formula  space group  functional  Voigt–Reuss–Hill shear modulus [GPa]  polycrystalline Young's modulus (Hill) [GPa]  single-crystal elastic constant C11 [GPa]  single-crystal elastic constant C12 [GPa]  single-crystal elastic constant C13 [GPa]  single-crystal elastic constant C33 [GPa]
BaAg2Se2  I4/mmm  PET-OMat-S (machine-learned potential)  17.43  46.57  81.33  25.24  33.79  76.99